Computed values

oxygen vacancy with an added hydrogen atom near the interface of monoclinic HfO₂(001) deposited on amorphous SiO₂, 0.6 Å into the amorphous SiO2 from interface 1 by HSE06 (remark: one site in one model; the passivant doesn't stay bonded at the defect; a nearby site is lower; a lower state of another sort isn't counted; includes a wider rearrangement of the stack; this method missed its lab check) → Et − EV (+3/+1, m-HfO₂) 2.97 eV